First-principles data

TcTi2Si6(0 2 1) [C222]; r2SCAN meta-GGA; workfunction 4.5 eV